Simulation summary

SrZn(SCN)$_{4}$ (space group C2, monoclinic) by DD-r2SCANH with spin-orbit coupling -> minimum direct energy gap less the fundamental gap with the dielectric-dependent hybrid DD-r²SCANH 0.07 eV
KPtSi (space group Pnma, orthorhombic) by DFT (PBEsol) -> D$_{calc}$ 5.23 g/cm^3, Fermi-level density of states 0.29 per eV per atom
NaBi2InO6 (space group R3) by r2SCAN meta-GGA -> D$_{calc}$ 7.75 g/cm^3, cohesion energy 3.90 eV atom⁻¹
MgAlF$_{5}$ (space group C2/c, monoclinic) by r2SCAN+rVV10 -> magnetic moment per atom 0.0 Bohr magnetons per atom
LiCaAs (space group Pnma, orthorhombic) by r2SCAN+rVV10 -> mean atomic volume 20 Å3/atom
ordered Hf$_{0.5}$Zr$_{0.5}$N (space group R$\bar{3}$m, rhombohedral), compare: structure by PBEsol against the same structure -> PBEsol energy relative to the lower-energy structure in its trial report 28 meV atom⁻¹
GeAsTe (space group P3m1) by r2SCAN, for the best-conducting or the mean polarisation (remark: above a zero of ε1 at 6.09 eV that is too damped to count) -> ħω_p of the lowest plasmon (most conductive polarisation or polarisation average) 17.74 eV
As$_{2}$SeS$_{2}$ (space group P2$_{1}$, monoclinic) by r2SCAN+D4 -> D$_{calc}$ 3.77 g/cm^3
copper(I) selenocyanate (space group P6$_{3}$mc, hexagonal) by r2SCAN meta-GGA -> hole effective mass in the heaviest direction 0.897 m_e, VB1–VB2 splitting at the VBM 0.00 eV
RbZnAlP$_{2}$ (space group I$\bar{4}$m2, tetragonal) by r2SCAN meta-GGA -> proportion of heat-carrying phonon scattering due to four-phonon interactions in an r2SCAN BTE calculation at 300 K 15 %
bismuth niobate (space group C2/c, monoclinic) by r2SCAN meta-GGA -> D$_{calc}$ 7.26 g/cm^3, cohesion energy 5.63 eV atom⁻¹; vs lab value: BiNbO4 (phase not stated): density = 7.297 g/cm³ (from XRD lattice parameters)
Na4H(OH)3 (space group Cm) by r2SCAN meta-GGA -> heat of formation -1.2 eV atom⁻¹
claudetite (arsenic(III) oxide) (space group P2$_{1}$/c, monoclinic) by HSE06+D3 -> magnetic moment per atom 0.0 Bohr magnetons per atom
rock-salt titanium monoxide by r2SCAN meta-GGA -> heat of formation -2.5 eV atom⁻¹; vs lab value: formation enthalpy = -519.7 kJ/mol (cubic, 298 K)
Ba2Pd3Pt (space group R-3m) by r2SCAN meta-GGA -> D$_{calc}$ 10.21 g/cm^3, cohesion energy 4.39 eV atom⁻¹, Fermi-level density of states 0.162 per eV per atom
MgB$_{8}$O$_{6}$ (space group R$\bar{3}$m, rhombohedral) by r2SCAN meta-GGA -> magnetic moment per atom 0.0 Bohr magnetons per atom
Ba2ZrSi2O8 (space group P-3) by GW (G0W0 from r2SCAN) -> theoretical band gap 6.6 eV
erbium tantalate (space group I4$_{1}$/amd, tetragonal) by HSE06 hybrid DFT (remark: 4f levels left out) -> theoretical band gap 6.0 eV
Pd$_{4}$Cu$_{3}$In (space group P4/nmm, tetragonal) by r2SCAN meta-GGA -> magnetic moment per atom 0.0 Bohr magnetons per atom
Sr$_{2}$AlSbO$_{6}$ (space group Fm$\bar{3}$m, cubic) by r2SCAN with spin-orbit coupling -> r2SCAN VBM valley splitting 0.000 meV
tin(II) iodide (space group I4$_{1}$/amd, tetragonal) by r2SCAN+rVV10 -> D$_{calc}$ 5.02 g/cm^3, cohesion energy 2.61 eV atom⁻¹; vs lab value: SnI2 (C2/m): density = 5.28 g/cm³ (298 K), cohesive energy = 2.27 eV per atom (heats of formation)
zinc-blende BeSe (space group F-43m) by r2SCAN meta-GGA -> mean atomic volume 17 Å3/atom
BiPtBr (space group P4/nmm, tetragonal) by r2SCAN+rVV10 -> D$_{calc}$ 10.65 g/cm^3, E$_{compound}$ − E$_{competing}$ phases 74 meV atom⁻¹, cohesion energy 3.79 eV atom⁻¹, Fermi-level density of states 0.33 per eV per atom
RbNaSe (space group P4/nmm, tetragonal) by r2SCAN+rVV10 -> mean atomic volume 30 Å3/atom